compound	symmetry	case	method	theoretical band gap [eV]
tetragonal RuRh2 (001) surface	I4/mmm	17.0 Å thick film	HSE06	0.00